{"compound": "monoclinic PaLi₃Se₄", "space_group": "P2/c, monoclinic", "method": "DFT-r2SCAN", "energy of formation [eV per atom]": -1.53}
{"compound": "Mo2ReS6", "space_group": "Cm", "system": "no spin", "method": "optB86b-vdW", "energy of formation [eV per atom]": -0.76}
{"compound": "Mn2VGe", "space_group": "F-43m", "method": "DFT-r2SCAN", "energy of formation [eV per atom]": -0.19}
{"compound": "triclinic V₄SrO₁₀", "space_group": "P1̄, triclinic", "method": "r²SCAN+U", "energy of formation [eV per atom]": -2.61}
{"compound": "La3Ni4Ga4", "space_group": "I-43m", "method": "DFT-r2SCAN", "energy of formation [eV per atom]": -0.57}
{"compound": "RbAuSn3", "space_group": "I4mm", "method": "DFT-r2SCAN", "energy of formation [eV per atom]": -0.26}
{"compound": "rhombohedral IrCa₂B", "space_group": "R3m, rhombohedral", "method": "r²SCAN+rVV10", "energy of formation [eV per atom]": -0.44}
{"compound": "trigonal CdAgLaAs₂", "space_group": "P3m1, trigonal", "method": "DFT-r2SCAN", "energy of formation [eV per atom]": -0.84}
{"compound": "rhombohedral HfLiS₂", "space_group": "R3m, rhombohedral", "method": "DFT-r2SCAN", "energy of formation [eV per atom]": -1.65}
{"compound": "zinc blende mercury telluride", "system": "no spin", "method": "r²SCAN+rVV10", "energy of formation [eV per atom]": -0.17, "experiment": "HgTe (F-43m): formation enthalpy = -0.176 eV/atom (298 K)"}
{"compound": "cubic mercuric fluoride", "method": "DFT-r2SCAN", "energy of formation [eV per atom]": -1.61, "experiment": "formation enthalpy = -422.6 kJ/mol (fluorite (C1), 298.15 K)"}
{"compound": "tetragonal W₃Ta₂", "space_group": "P4/nmm, tetragonal", "system": "no spin", "method": "DFT-r2SCAN", "energy of formation [eV per atom]": -0.09}
{"compound": "tetragonal Nb₂TiBi₂PbSrO₁₂", "space_group": "I4mm, tetragonal", "method": "r²SCAN+rVV10", "energy of formation [eV per atom]": -2.56}
{"compound": "davidlloydite (Zn₃(AsO₄)₂·4H₂O)", "method": "DFT-HSE06", "energy of formation [eV per atom]": -1.27}
{"compound": "cubic cesium aluminate", "space_group": "Fd3̄m, cubic", "method": "DFT-HSE06", "energy of formation [eV per atom]": -2.59}
{"compound": "α-ThSi2-type lanthanum disilicide", "space_group": "I4₁/amd, tetragonal", "method": "DFT-r2SCAN", "energy of formation [eV per atom]": -0.70, "experiment": "formation enthalpy = -183 kJ/mol (298 K)"}
{"compound": "rhombohedral Ti₁₅ScS₃₂", "space_group": "R3̄m, rhombohedral", "method": "r²SCANh", "energy of formation [eV per atom]": -1.52}
{"compound": "monoclinic UPb₂TeO₈", "space_group": "P2₁/c, monoclinic", "method": "r²SCAN+rVV10", "energy of formation [eV per atom]": -2.01}
{"compound": "triclinic Cs₂₀CBi₁₆", "space_group": "P1, triclinic", "system": "no spin", "method": "r²SCAN+rVV10", "energy of formation [eV per atom]": -0.43}
{"compound": "cubic ZrBa₄As₄", "space_group": "P4̄3n, cubic", "method": "r²SCAN+rVV10", "energy of formation [eV per atom]": -1.38}
{"compound": "CuAl3P2Se2", "space_group": "P-4m2", "method": "DFT-r2SCAN", "energy of formation [eV per atom]": -0.74}
{"compound": "triclinic Al₈C₃₂PN₁₅H₃₂Br₂₄", "space_group": "P1, triclinic", "method": "r²SCAN+D4", "energy of formation [eV per atom]": -0.39}
{"compound": "tetragonal IrZr₂Hf", "space_group": "I4̄2m, tetragonal", "method": "DFT-r2SCAN", "energy of formation [eV per atom]": -0.57}
{"compound": "monoclinic Mg₂Si₂SbP₃", "space_group": "C2, monoclinic", "method": "DFT-HSE06", "energy of formation [eV per atom]": -0.37}
{"compound": "Zr3TiC4", "space_group": "R-3m", "method": "DFT-r2SCAN", "energy of formation [eV per atom]": -0.95}
{"compound": "monoclinic Ga₂₅In₇O₄₈", "space_group": "Cm, monoclinic", "system": "no spin", "method": "B3LYP", "energy of formation [eV per atom]": -1.85}
{"compound": "cubic Ga₈Rh₄Zr₃", "space_group": "Fm3̄m, cubic", "method": "DFT-r2SCAN", "energy of formation [eV per atom]": -0.72}
{"compound": "triclinic Al₁₅Ag₁₆BTe₈Se₂₄", "space_group": "P1, triclinic", "method": "HSEsol", "energy of formation [eV per atom]": -0.63}
{"compound": "Sn2Te3", "space_group": "R-3m", "method": "vdW-DF3-opt2", "energy of formation [eV per atom]": -0.21}
{"compound": "Na3OBr", "space_group": "Pm-3m", "method": "DFT-r2SCAN", "energy of formation [eV per atom]": -1.57}
{"compound": "MgTi4Co5", "space_group": "P4/mmm", "method": "DFT-r2SCAN", "energy of formation [eV per atom]": -0.32}
{"compound": "orthorhombic GaLa₃Se₂", "space_group": "Immm, orthorhombic", "method": "r²SCAN+rVV10", "energy of formation [eV per atom]": -1.74}